Computed values

C interstitial at the Σ3 (111)[1$\bar{1}$0] symmetric tilt grain boundary of CsCl-type NiAl, number of solute atoms per unit GB area = 3.52 nm⁻² by r²SCAN => smallest distance between an carbon atom and any nickel atom 1.85 Å, smallest distance between an carbon atom and any aluminum atom 2.03 Å, Bader partial charge on the C solute -2.35 e, expansion normal to the boundary relative to the clean boundary 0.13 Å